DFT results

At the LDA level, Sc₂In₃AlN₆ (P3m1) (ε_biax = +3.6% in the (0001) plane) shows a theoretical energy band gap of 1.0 eV. According to GAM, Co₉ZnGa₂ (P4/mmm) (at 8 GPa) has a mean atomic volume of 11 Å³/atom. According to PBEsol, Gd₃NbO₇ (C222₁) has a ΔH_f of -3.4 eV atom⁻¹. At the PBEsol level, CaZrN₂ (R-3m) shows a compression modulus of 175 GPa.